{"compound": "C14H12N2O2", "space_group": "No. 7", "method": "r2SCAN+rVV10", "elastic stiffness C44 [GPa]": 4.8, "elastic stiffness C55 [GPa]": 8.3, "elastic stiffness C66 [GPa]": 7.3, "elastic stiffness C15 [GPa]": -2.6, "elastic stiffness C25 [GPa]": 5.4, "elastic stiffness C35 [GPa]": -1.7}
{"compound": "NaBaScBr6", "space_group": "No. 163", "method": "r2SCAN+rVV10", "shortest Sc–Br bond length [Å]": 2.65, "shortest Na–Br bond length [Å]": 2.90, "shortest Ba–Br bond length [Å]": 3.21}
{"compound": "VCrP", "space_group": "No. 46", "method": "r²SCAN", "volume [Å³/atom]": 11.9}
{"compound": "Co2NiRh", "space_group": "Pmma", "method": "r²SCAN", "magnetisation μ_0M [T]": 1.39, "spin polarization P at the Fermi energy [%]": -69}
{"compound": "Na3PuV2Se6", "space_group": "No. 12", "method": "r2SCAN shifted to the HSE06 gap", "index of refraction for a-polarized light (589 nm)": 0.57, "refractive index n_b at 589 nm": 0.72, "index of refraction at 589 nm for light polarized perpendicular to the ab-plane": 2.40}
{"compound": "Sr5Ga2Sb", "space_group": "No. 140", "method": "r²SCAN", "E_form [eV/atom]": -0.66}
{"compound": "YGa6Al", "space_group": "No. 123", "method": "r²SCAN", "Al 3p orbital occupancy per atom": 1.7, "aluminum 3p band centre (filled states only, Fermi level at zero) [eV]": -5.30}
{"compound": "La2CdB10O19", "space_group": "No. 5", "method": "r²SCAN", "B 2p orbital occupancy per atom": 1.1, "centre of gravity of the occupied B 2p states with respect to the top of the valence band [eV]": -5.19, "O 2p orbital occupancy per atom": 4.9, "centre of gravity of the occupied O 2p states with respect to the top of the valence band [eV]": -3.01}